Compound	Symmetry	Case	Functional	Remark	Result
monoclinic HfO2	P2_1/c	point defect Ta_i, charge +2, spin 1/2, about C1 symmetry, nucleus: O with 4 Hf at 2.13 to 2.25 Å, 3.37 Å from the atom with the most spin	HSE06 hybrid DFT	-	smallest-magnitude principal value of the ¹⁷O hyperfine tensor -8.16 MHz; ¹⁷O principal hyperfine coupling constant (middle by magnitude) -8.32 MHz; ¹⁷O HFC principal value A_ii (greatest in magnitude) -15.8 MHz; core correction A_1c to the ¹⁷O Fermi-contact hyperfine coupling 1.59 MHz
gas-phase reaction As(NMe2)3 + NH3 → As(NH2)(NMe2)2 + HNMe2	-	-	PBE0-D3(BJ)	not checked against measurements; the barrier from the reactants' complex may be much higher	H_TS − ΣH(separated reactants) at 298 K, one step 121.6 kJ mol⁻¹; entropic term ΔS‡ of the one-step barrier at 298 K and 1 bar, measured from separated reactants -160 J/(mol K)
dissociative electron capture by gaseous Mo(C4H6)(CO)4 to form the Mo(C4H6)(CO)3⁻ anion and neutral CO	-	ligand: butadiene	PBE0-D3(BJ)//ωB97X-D3(BJ)	not checked against measurements	reaction threshold energy from thermochemistry at 0 K -0.29 eV
amorphous Si3N4 with 4.3 NH2 and 4.3 NH per 100 Å² of surface	-	H2O adsorbed on a full inhibitor layer of HCOOH (bound by HCOOH + NH2* → CHO2* + NH3; 4.3 per nm²), 1.16 nm² cell	transition-state theory on r2SCAN+rVV10	this method missed its lab check on layers' densities and losses; one patch of a glass that a learned potential made; the slab has a lower form	Arrhenius E_a for molecular desorption at 250 °C 0.46 eV; log10 A (s⁻¹), molecular desorption, 250 °C 15.6; lg(k_des/s⁻¹), molecular desorption, T = 150 °C 10.1; lg(k_des/s⁻¹), molecular desorption, T = 250 °C 11.2; lg(k_des/s⁻¹), molecular desorption, T = 350 °C 11.9; lg(k_des/s⁻¹), molecular desorption, T = 450 °C 12.3
reaction Ru(CH2CHCH2)2(cod)(g) + 39/2 O2(g) → Ru(s) + 14 CO2(g) + 11 H2O(g)	-	cod: 1,5-cyclooctadiene	RPBE//rev-vdW-DF2	this method missed its lab check, putting depositions too far uphill	electronic energy change of the reaction, ΔE -80.93 eV; Gibbs free energy change at 200 °C for gaseous reactants and products each at 1 bar -83.60 eV; Gibbs free energy change at 300 °C for gaseous reactants and products each at 1 bar -84.24 eV; Gibbs free energy change at 400 °C for gaseous reactants and products each at 1 bar -84.89 eV
180° domain wall on the (100) plane of Pca2_1 ZrO2	-	with the tetragonal pattern reversed and the polar layers in register, strained across the polar axis by -1.5% along a and 0% along b	DFT (PBEsol)	not checked against measurements	domain-wall energy 203.5 mJ/m²; barrier for the whole domain wall to move one step, with oxygen crossing the cation plane 31.6 mJ/m²; polarisation change across the domain wall, with oxygen crossing the cation plane 132.0 μC cm⁻²
Si(111), with one H on each top Si atom	-	etch step Br2(g) → Br (on a further H) + Br (on a further Si), with the surface's Si-Si and Si-H parted, which frees HBr (the first reaction of Br2 near the Si-Si back bond of (*Si)2SiBr2; once the site has reacted with 1 HBr), 1.15 nm² cell	transition-state theory on HSE06-D3(BJ)//r2SCAN+rVV10	r2SCAN+rVV10 missed its lab check on barriers; another bond may react more easily	log10 of the rate of passing over the activation barrier in s⁻¹ per available site, gas reactant at 1 Torr, 25 °C -7.4; log10 of the rate of passing over the activation barrier in s⁻¹ per available site, gas reactant at 1 Torr, 250 °C -3.4; log10 of the rate of passing over the activation barrier in s⁻¹ per available site, gas reactant at 1 Torr, 600 °C -1.2; log10 of the rate constant (s⁻¹) from the adsorbed state at 25 °C -3.9; log10 of the rate constant (s⁻¹) from the adsorbed state at 250 °C 3.0; log10 of the rate constant (s⁻¹) from the adsorbed state at 600 °C 6.6
unimolecular gas-phase decomposition of Ta(OH)3 to Ta(OH)2 + OH	-	-	PBE0-D3(BJ)//ωB97X-D3(BJ)	not checked against measurements; a ground state's spin is unsure	BDE at 0 K 5.17 eV
reaction TaHCp2* → TaCp2* + H* on Si-terminated TaSi2(10-12)	-	-	harmonic transition-state theory on rev-vdW-DF2	this method missed its lab check on barriers; the barrier may be too low, as DFT didn't follow the whole path; the barrier may be far too high, as the path may not begin at the reactant's lowest pose	log10(k_1/s⁻¹), forward step, T = 200 °C 3.7; log10(k_1/s⁻¹), forward step, T = 300 °C 5.2; log10(k_1/s⁻¹), forward step, T = 400 °C 6.3; log₁₀(k_−1/s⁻¹), reverse step, per site with θ = 1 for each reacting adsorbate, T = 300 °C 6.1
neutral O atom interacting with a neutral Ge atom in vacuum	-	lowest electronic state found, classical scattering by the repulsive part of the potential, Ge striking O at rest, by laboratory energy	scalar-relativistic r2SCAN	not checked against measurements	S_n(E = 554 eV) 395 eV Å²; S_n(E = 1662 eV) 688 eV Å²; S_n(E = 5540 eV) 1080 eV Å²; S_n(E = 16619 eV) 1460 eV Å²
(10-10) face of AlN whose topmost Al atoms each carry one NH2 and whose topmost N atoms each carry one H	-	band of the antisymmetric deformation of CH3 bonded to N (12 modes per cell) at the reacting site after the step N-H* + Hf(NMe2)4 → N-Hf(NMe2)3* + HNMe2, 0.9 nm² cell	r2SCAN+rVV10	not checked against measurements; noisy force constants; the product may have lower forms	IR band intensity per simulation cell (electric field along the surface normal) 14 km/mol
hexagonal Laves phase LaOs2	-	r2SCAN structure	r2SCAN meta-GGA	-	specific Sharvin conductance, (0001) plane 0.525 ×10¹⁵ S/m²; specific Sharvin conductance, (10-10) plane 0.606 ×10¹⁵ S/m²; specific Sharvin conductance, (11-20) plane 0.615 ×10¹⁵ S/m²; specific Sharvin conductance, (10-11) plane 0.625 ×10¹⁵ S/m²
cleavage of the Ge–H bond in the GeH(SiH3)(OH)–H cluster model of SiGe by OH⁻ in aqueous solution	-	3 further explicit waters, etchant at 1 mol/L, associative path	ωB97M-V/SMD//B3LYP-D4	this method missed its lab check; the change with temperature is unreliable; rough, as its top isn't a saddle; ωB97M-V's barriers for Ge and SiGe are far above those from measured etch rates	Δ‡G at 80 °C (greatest increase from the reactants or any preceding local minimum) 110.2 kJ mol⁻¹; log10 of the reaction rate per bond in 1/s from the Eyring equation at 80 °C with 1 M etchant -3.4
the gas-phase dissociation Ge(OMe)2 → Ge(OMe) + OCH3	-	-	ωB97M-V//ωB97X-D3(BJ)	not checked against measurements	BDE at 0 K 3.91 eV
gas-phase reaction cyclo[CH(SiI3)CHCHCHCH] → cyclo[C(SiI2)CHCHCHCH] + HI	-	-	optB88-vdW//PBE0-D3(BJ)	the same calculation in ωB97M-V missed its lab check on main-group barriers; the saddle lies below the separated products	activation enthalpy of an individual reaction step at 298 K 229.1 kJ mol⁻¹
hydrogen interstitial (H_i) in a-In-Ga-Zn-O with In:Ga:Zn = 1:2:1	-	171-atom sample no. 5	HSE06 (relaxed in HSE06) + transition-state theory with r2SCAN prefactors	a learned potential made the glass; the activation energy is too high, to judge by measurements; the highest saddle's energy is only estimated	Arrhenius activation energy of the defect diffusivity (q = +1, 100–400 °C) 1.11 eV; log10 D_0 (cm²/s), q = +1, 100–400 °C -1.7
Al_Ir at the Σ3 (111)[1-10] STGB in CsCl-type IrAl	-	one antisite atom per 0.62 nm²	r2SCAN meta-GGA	not checked against measurements	min E_seg vs. substitutional solute in bulk IrAl (E_seg < 0: segregation favored) -1.78 eV
clean Mo(110)	-	full inhibitor layer of FC6H4NH2 (bound by FC6H4NH2 → C6H5NF* + ½ H2), 1.54 nm² cell, 2.6 molecules per nm²	r2SCAN+rVV10	the full layer is bonded otherwise than a lone molecule	mean surface-adsorbate N-Mo bond length 2.19 Å; mean surface-adsorbate C-Mo bond length 2.41 Å; Bader charge of the largest adsorbed moiety of a molecule, averaged over the molecules -1.64 e; Δμ per cell vs. the uninhibited surface (positive for positive end outward) 0.87 e Å
clean (001) face of TiSi2 in the C54 structure	-	N atom (bonded to 3 Si) of intact adsorbed trisilylamine, coverage 0.64 per nm²	r2SCAN ΔSCF on r2SCAN+rVV10 geometries	its lab check passed, but had no case like this; the thin slab distorts; the surface is metastable, as it has a lower form; at best metastable, as a reacted form is lower; a bond of the surface opens	N 1s binding energy (referenced to the Fermi level, calibrated to one measured line) 397.94 eV
gas-phase dissociation Ru(C4H6)(CO) → Ru(CO) + 1,3-C4H6	-	ligand: butadiene	PBE0-D3(BJ)//ωB97X-D3(BJ)	not checked against measurements	BDE at 0 K 2.58 eV
dissociation of gaseous Ta(SiH3)Cl4⁻ into TaCl4 and SiH3⁻	-	-	ωB97M-V//ωB97X-D3(BJ)	not checked against measurements	ΔE_diss(0 K) 2.91 eV
gaseous Zr(OMe)3(SMe)	-	-	PBE0-D3(BJ)	-	electric dipole moment 2.87 D; ε_HOMO -6.36 eV; calculated E_LUMO − E_HOMO 5.88 eV; E_ZPVE 427.1 kJ mol⁻¹; standard molar entropy S°_m(298 K) 552 J/(mol K); harmonic wavenumber of the most intense infrared absorption 1209 cm-1
nitrogen incorporated in place of oxygen in an amorphous In-Zn-O network (In-to-Zn ratio of 5 to 1)	-	at an O site originally bonded to Zn at 2.07 Å, In at 2.16 Å, In at 2.19 Å, In at 2.33 Å	r2SCAN meta-GGA	a learned potential made the glass; not checked against measurements, and a related check on crystals missed; a single hole may be bound too weakly; one site in one model; includes a lasting rearrangement of the glass	effective correlation energy U -0.52 eV
gas-phase reaction Nb(CH3)3Cl2 → Nb(CH3)2Cl2 + CH3	-	-	CCSD(T)//PBE0-D3(BJ)	not checked against measurements	Δ_rH(298 K) 196.8 kJ mol⁻¹